DFT results

r2SCAN+rVV10 predicts that PrB6(111) on top of trigonal La2O3(0001) (remark: this method failed a lab check: work of separation) has a work of separation per unit area of 0.969 J/m2.
r2SCAN+rVV10 gives BaCl2(001) on top of FeSi2(010) a work of separation per unit area of 0.582 J/m2, a minimum distance across the interface d_min of 2.30 Å and an interface dipole Δ of -1.39 eV.
r2SCAN+rVV10 gives Fm-3m NaBr(100) on Immm Li2PdO2(001) a work of separation per unit area of 0.283 J/m2, a minimum distance across the interface d_min of 2.86 Å and an interface dipole Δ of -0.0896 eV.
r2SCAN+rVV10 gives Pnma MgB4(001) on I-42d MgSiAs2(110) a work of separation per unit area of 1.85 J/m2, a minimum distance across the interface d_min of 2.05 Å and an interface dipole Δ of -0.0603 eV.
r2SCAN+rVV10 gives Cu(100) on top of Ni2Si(100) a work of separation per unit area of 3.68 J/m2, a minimum distance across the interface d_min of 2.32 Å and a contact potential difference of 0.0427 eV.
r2SCAN+rVV10 gives GdAlO3(100) on top of LaOF(100) a work of separation per unit area of 1.11 J/m2, a minimum distance across the interface d_min of 2.18 Å and an interface dipole Δ of 0.858 eV.
r2SCAN+rVV10 predicts that PrMg(111) on top of Cu(111), coincidence cell 3 has a work of separation per unit area of 2.29 J/m2, a minimum distance across the interface d_min of 2.35 Å and a contact potential difference of -1.41 eV.
r2SCAN+rVV10 predicts that R-3m NiCl2(0001) on C2/m NiPS3(001) has a work of separation per unit area of 0.282 J/m2, a minimum distance across the interface d_min of 3.69 Å and an interface dipole Δ of -0.0507 eV.
r2SCAN+rVV10 gives CaSe(100) on top of Ba3MgNb2O9(01-11) a work of separation per unit area of 1.43 J/m2, a minimum distance across the interface d_min of 2.60 Å and an interface dipole Δ of 0.678 eV.
r2SCAN+rVV10 gives RuAl(110) on ZrO2(001) (tetragonal zirconia structure) (remark: this method failed a lab check: a work of adhesion's change between two substrates) an interface separation energy of 1.58 J/m2, an interfacial work of adhesion (bounded above by 2γ of the metal) of 1.58 J/m2 and a contact angle θ of 115 °.
r2SCAN+rVV10 predicts that CdBr2(0001) [4H polytype] on top of InSe(0001) (P-6m2) has a work of separation per unit area of 0.229 J/m2, a minimum distance across the interface d_min of 3.91 Å and an interface dipole Δ of -0.0867 eV.
r2SCAN+rVV10 predicts that a Cd(0001) coating on La-terminated La2SiO5(010) (X1 oxyorthosilicate structure) (remark: this method failed a lab check: a work of adhesion's change between two substrates) has an interface separation energy of 0.600 J/m2 and an interfacial work of adhesion (bounded above by 2γ of the metal) of 0.600 J/m2.